DFT results

Formula & Space group & experiment & Theory & Result \\
\hline
CaAg2O4 & I41/a & - & HSE06 & calculated minimum direct band gap 2.60 eV \\
orthorhombic CaO$_3$Zr & No. 62 & density = 4.621 g/cm³ (perovskite type, X-ray cell volume) & r2SCAN+rVV10 & crystal density 4.65 g/cc; cohesive energy (E$_{coh}$) 7.00 eV/atom \\